When CF3CH2OH adsorbed on α-cristobalite SiO2(101) with 4.9 single silanols per nm² (coverage 0.61 per nm², intact) is calculated with r2SCAN+rVV10, the distortion energy of the surface on adsorption is 0.24 eV, the adsorbate strain energy (distortion/interaction analysis) is 0.03 eV, the E_int between the deformed adsorbate and surface is -1.02 eV and the adsorption energy contribution from nonlocal vdW correlation is -0.15 eV. When WCl5 adsorbed on amorphous HfO2 with 6.7 OH per nm² (coverage 0.84 per nm², intact) is calculated with r2SCAN+rVV10 (remark: one small patch, and a learned potential made the glass; a bond of the surface opens), the distortion energy of the surface on adsorption is 3.47 eV, the adsorbate strain energy (distortion/interaction analysis) is 1.66 eV, the E_int between the deformed adsorbate and surface is -8.13 eV, the adsorption energy contribution from nonlocal vdW correlation is -0.65 eV, the ΔE_ZPE on adsorption is 0.03 eV and the maximum adsorbate vibrational wavenumber (harmonic approximation) is 429 cm⁻¹. When Co(CO)3(NO) adsorbed on bare Ru(0001) (coverage 0.99 per nm², intact) is calculated with r2SCAN+rVV10 (remark: partly dissociated, with a bond stretched by over 18%), the distortion energy of the surface on adsorption is 0.33 eV, the adsorbate strain energy (distortion/interaction analysis) is 3.48 eV, the E_int between the deformed adsorbate and surface is -7.98 eV and the adsorption energy contribution from nonlocal vdW correlation is -0.82 eV. When SiMe3(OMe) adsorbed on diamond(100)-(2×1), with one H on each dimer atom (undissociated, 0.99 molecules/nm²) is calculated with r2SCAN+rVV10, the distortion energy of the surface on adsorption is 0.00 eV, the adsorbate strain energy (distortion/interaction analysis) is 0.01 eV, the E_int between the deformed adsorbate and surface is -0.43 eV and the adsorption energy contribution from nonlocal vdW correlation is -0.34 eV. We ran r2SCAN+rVV10 on MoO2Cl2 on θ-TaN(0001) capped by one full layer of NH standing in for the next N layer (undissociated, 1.12 molecules/nm²) (remark: an idealized termination) and found that its distortion energy of the surface on adsorption is 0.03 eV, its adsorbate strain energy (distortion/interaction analysis) is 0.14 eV, its E_int between the deformed adsorbate and surface is -1.09 eV, its adsorption energy contribution from nonlocal vdW correlation is -0.31 eV, its ΔE_ZPE on adsorption is -0.01 eV and its maximum adsorbate vibrational wavenumber (harmonic approximation) is 950 cm⁻¹. We ran r2SCAN+rVV10 on W(CO)6/Ge(100)-(2×1)-Cl (one Cl bonded to each dimer atom) (undissociated, 0.78 molecules/nm²) and found that its distortion energy of the surface on adsorption is 0.15 eV, its adsorbate strain energy (distortion/interaction analysis) is 0.00 eV, its E_int between the deformed adsorbate and surface is -0.65 eV and its adsorption energy contribution from nonlocal vdW correlation is -0.49 eV. When HNO3(ads) on clean Cu(111) (undissociated, 1.14 molecules/nm²) is calculated with r2SCAN+rVV10 (remark: at best metastable, as a reacted form is lower in r2SCAN+rVV10), the distortion energy of the surface on adsorption is 0.23 eV, the adsorbate strain energy (distortion/interaction analysis) is 4.64 eV, the E_int between the deformed adsorbate and surface is -5.57 eV, the adsorption energy contribution from nonlocal vdW correlation is -0.32 eV, the ΔE_ZPE on adsorption is -0.06 eV and the maximum adsorbate vibrational wavenumber (harmonic approximation) is 3608 cm⁻¹. When In(NMe2)3 adsorbed on hydroxylated bixbyite In2O3(111), with 3.4 bridging OH per nm² (undissociated, 0.56 molecules/nm²) is calculated with r2SCAN+rVV10 (remark: at best metastable, as a reacted form is lower in r2SCAN+rVV10; a bond of the surface opens), the distortion energy of the surface on adsorption is 1.31 eV, the adsorbate strain energy (distortion/interaction analysis) is 1.41 eV, the E_int between the deformed adsorbate and surface is -6.04 eV and the adsorption energy contribution from nonlocal vdW correlation is -0.96 eV.